Simulation summary

Calculations on cubic Cs2TeI6 (cesium hexaiodotellurate) (Fm-3m, no. 225) with r2SCAN+rVV10 yield a formation energy of -0.95 eV/atom.
Calculations on LiSr2Pt2 (Immm) with GGA-PBEsol yield a phonon-limited resistivity at 300 K along the best direction of 6.91 μΩ cm, a ratio of the highest to the lowest resistivity by direction of 2.50, a phonon-limited resistivity at 77 K by Ziman's formula of 2.32 μΩ cm, a rise of the phonon-limited resistivity with temperature at 300 K of 0.35 % per K, a Drude lifetime of the electrons at 300 K of 22.9 fs and a plasma energy in PBEsol of 4.34 eV.
Calculations on WOBr4 (I4) with r2SCAN+D4 with independent particles and r2SCAN+D4's gap, where absorption reaches 1 per μm yield a photon energy at which absorption reaches 1 per μm of 1.34 eV.
As measured, AgI (wurtzite, P63mc) has a band gap of 2.8 eV (300 K). Calculations on cubic AgI (silver(I) iodide) (Fm-3m, no. 225) with r²SCAN yield a calculated least direct gap of 3.04 eV.
In the lab, NH4Br (solid, Pm-3m) shows a formation enthalpy of -270.8 kJ/mol (298 K). Calculations on NH4Br (P-43m) with r2SCAN+rVV10 yield a formation energy of -0.60 eV/atom.
Calculations on rhombohedral Cu2GaRhO4 (R-3m, no. 166) with DD-r2SCANH with spin-orbit coupling yield an excess of the least direct gap over the band gap by DD-r2SCANH of 0.66 eV.
Calculations on LiPdPtCu (P4/nmm) with r²SCAN yield a formation energy of -0.28 eV/atom.
With r²SCAN, we obtain for wurtz-stannite copper zinc silicon sulfide an electronic permittivity by r2SCAN of 6.70.
With r2SCAN, for the best-conducting or the mean polarisation, we obtain for tetragonal YNiP (I4_1md, no. 109) an energy of the lowest plasmon for the best-conducting or the mean polarisation of 16.80 eV.
With r2SCAN+rVV10, we obtain for trigonal CsBi(SO4)2 (P321, no. 150) a density of 4.44 g/cm³, an energy above competing phases of 21 meV/atom and a cohesive energy of 4.38 eV/atom.
Calculations on monoclinic HgPdS2 (P2_1/c, no. 14) with r2SCAN, of the electrons alone, at long wavelengths yield a birefringence of 0.420 and a refractive index of 3.340.
With r²SCAN, we obtain for Pt4Al4Si3 (P-43m) a formation energy of -0.69 eV/atom.